Computed values

Crystal & Symmetry & Case & Method & Remark & E$_f$ [eV per atom] & measured \\
\hline
GaAl$_5$Se$_4$S$_2$ & - & atomically thin sheet & DFT-LDA & - & -0.75 & - \\
Ga$_3$InC$_6$N$_{12}$ & R3 & - & DFT (PBEsol) & - & -0.02 & - \\
Zn$_3$Mg$_2$Te$_5$ & Imm2 & - & PET-MAD-S 1.6 (machine-learned potential) & - & -0.78 & - \\
GeBi2Te4 & R3m & - & r²SCAN+rVV10 & - & -0.18 & GeBi2Te4 (R-3m): formation enthalpy -114 kJ/mol, or -0.169 eV/atom \\
Cs$_2$O$_6$BrCl & Cm & - & DFT (PBEsol) & - & -0.83 & - \\
Sn$_3$SSe$_5$ & P31m & - & r²SCAN+rVV10 & doubtful: it includes the strain energy of another functional's geometry & -0.48 & - \\
BiSb5Se3Te6 & Cm & - & PBE+D3(BJ) & - & -0.21 & - \\
TiMoSi & Ima2 & - & PBE+rVV10L & doubtful: it includes the strain energy of another functional's geometry & -0.57 & - \\
SnGeSi$_2$O$_8$ & P1 & - & MACE-MPA-0+D3(BJ) (machine-learned potential) & - & -2.32 & - \\
InGa2P2As & P3m1 & - & PBE+D3 & doubtful: it includes the strain energy of another functional's geometry & -0.56 & - \\
δ-SnAu & P6$_3$/mmc & - & PBE+D3(BJ) & doubtful: it includes the strain energy of another functional's geometry & -0.18 & formation enthalpy -30.5 kJ/mol (hexagonal, 298 K) \\
HfSe3 & - & sheet & DFT (PBE) & - & -1.05 & - \\
matlockite-type SrFBr & P4/nmm & - & revPBE & doubtful: it includes the strain energy of another functional's geometry & -2.94 & - \\
CuAgLi$_4$Sb$_2$ & R3m & - & DFT (PBE) & - & -0.44 & - \\
B1 MgO & - & - & DFT (PBE) & doubtful: it includes the strain energy of another functional's geometry & -2.68 & formation enthalpy -601 kJ/mol, or -3.11 eV/atom (298 K) \\
LaSO & Cmce & - & r2SCAN meta-GGA & - & -2.92 & - \\